compound & case & functional & remark & energy of the heaped or upright form less the flat-lying form [eV] \\
\hline
Ti_6 cluster supported on a MoS2 monolayer & unreacted on the surface & PBEsol & the same calculation in r2SCAN+rVV10 missed its lab check; rests on an intact structure that is metastable against reacting with the surface & 0.10 \\
3-atom cobalt cluster supported on monolayer PtSe2 in the 1T phase & unreacted on the surface & r²SCAN+rVV10 & this method missed its lab check; rests on an intact structure that is metastable against reacting with the surface & 0.44 \\
4-atom Ir cluster on clean beta-phase Mo2N(001) & unreacted on the surface & PBEsol & the same calculation in r2SCAN+rVV10 missed its lab check; rests on an intact structure that is metastable against reacting with the surface & 0.65 \\
Ru(0001)-supported Zn5 cluster & unreacted on the surface & PBEsol & the same calculation in r2SCAN+rVV10 missed its lab check; a larger cell may hold a lower, longer shape & 0.68 \\
a 4-atom Rh cluster on monolayer MoTe2 & unreacted with the surface & HSE06+D3(BJ)//r²SCAN+rVV10 & the same calculation in r2SCAN+rVV10 missed its lab check; the program warned about an electronic state; the flat form isn't level & -0.05 \\
Pt_6/α-Al2O3(0001) (clean surface) & unreacted on the surface & r²SCAN+rVV10 & this method missed its lab check; the flat form may be barely stable, or a saddle; the flat form isn't level & -0.11 \\
W_4 cluster on β-Si3N4(10-10) with 4.5 NH2 and 4.5 NH groups per nm² & unreacted on the surface & HSE06+D3(BJ)//r²SCAN+rVV10 & the same calculation in r2SCAN+rVV10 missed its lab check; rests on an intact structure that is metastable against reacting with the surface; the flat form isn't level & -0.33 \\
a 5-atom Ni cluster on Si(111), with one CH3 on each top Si atom & unreacted with the surface & PBEsol & the same calculation in r2SCAN+rVV10 missed its lab check; may include a change of the surface itself; an atom lies within the surface; a larger cell may hold a lower, longer shape; the flat form isn't level & 1.84 \\
a 4-atom Ru cluster on Ir(111) & unreacted with the surface & RPBE & the same calculation in r2SCAN+rVV10 missed its lab check & 0.94 \\
cluster of 4 W atoms on the clean Ta termination of θ-TaN(0001) & unreacted on the surface & PBEsol & the same calculation in r2SCAN+rVV10 missed its lab check & 1.70 \\
Rh_3/m-HfO2(-111) (clean surface) & unreacted on the surface & rev-vdW-DF2 & the same calculation in r2SCAN+rVV10 missed its lab check & -0.05 \\
Zn_5 cluster supported on a WSe2 monolayer & unreacted on the surface & PBEsol & the same calculation in r2SCAN+rVV10 missed its lab check; a larger cell may hold a lower, longer shape & 0.01 \\
Cu_2 cluster on TiN(111) with O at 100% of the next-layer N sites & unreacted on the surface & PBEsol & the same calculation in r2SCAN+rVV10 missed its lab check; an idealized termination & 0.21 \\
Mo(110)-supported W6 cluster & unreacted on the surface & r²SCAN+rVV10 & this method missed its lab check & 2.05 \\
5-atom Cu cluster on the bare TiC(100) surface & unreacted on the surface & RPBE & the same calculation in r2SCAN+rVV10 missed its lab check & -0.27 \\
a 3-atom Cu cluster on bare monoclinic ZrO2(-111) & unreacted with the surface & r²SCAN+rVV10 & this method missed its lab check & 0.34 \\